Task: estimate the r2SCAN result for Co4Fe3Mn (Im-3m, No. 229).
Answer: shear modulus 126 GPa and Young's modulus 314 GPa

Q: What does HSE06 give for B3BrH12Na4 (P-42m, No. 111)?
A: The calculated least direct gap is 7.29 eV.

Q: What does HSE06 give for CNZr4 (I41md, No. 109)?
A: The calculated band gap is 0.0 eV.

Q: What does RPBE give for a CdHg5Nb3Ta18Ti3(001) slab (Cmm2, No. 35) (remark: on the Hg2Cd side of (001), O next to Cd, H to Nb)?
A: The energy of H2O's fragments side by side in RPBE is 0.26 eV.

Q: What does r2SCAN+rVV10 give for an AlInMgTe4(101) slab (I-4, No. 82) (remark: may be polar)?
A: The surface energy is 0.5 J/m2.

Task: estimate the r2SCAN result for KO2V (R-3m, No. 166).
Answer: calculated least direct gap 0.44 eV

Task: estimate the r2SCAN result for Cs2Ge4Nb2O15Rb2 (C2, No. 5).
Answer: mean surface energy of the equilibrium shape 0.36 J/m² and share of the equilibrium shape on its main form of face 69 %

Q: What does r2SCAN give for a CuO6PaSr2(10-1) slab (P21/c, No. 14)?
A: The surface energy is 1.1 J/m2.

Q: What does r2SCAN give for BH10Li4N3 (I213, No. 199)?
A: The calculated band gap is 4.2 eV.

Q: What does PBEsol give for a N3SrZr2(01-12) slab (P-3m1, No. 164)?
A: The surface energy is 1.1 J/m2.

Task: estimate the r2SCAN+rVV10 result for F14V3 (P21/c, No. 14) (remark: the magnetic order is undecided).
Answer: largest atomic moment 0.71 μB, magnetisation 0.05 T and lead of parallel spins over the best other order 0.0 meV per magnetic atom

Task: estimate the HSE06 result for CdSnGeO5 (C2/c).
Answer: calculated least direct gap 3.53 eV, calculated band gap with spin-orbit coupling 3.49 eV, density 6.16 g/cm³ and energy above competing phases 2 meV/atom

Q: What does r2SCAN give for Ni8GaAl (P63/mmc)?
A: The volume is 11 Å³/atom.

Task: estimate the RPBE result for a CdRhSn(011) slab (Fddd, No. 70).
Answer: adsorption energy of whole H2 in RPBE -0.11 eV

Task: estimate the r2SCAN result for Ir14Ru13 (Fm-3m, No. 225).
Answer: shear modulus 234 GPa and Young's modulus 576 GPa

Q: What does r2SCAN give for Ca2O16RbTh2Ti4V (C2/c, No. 15)?
A: The bulk modulus is 113 GPa.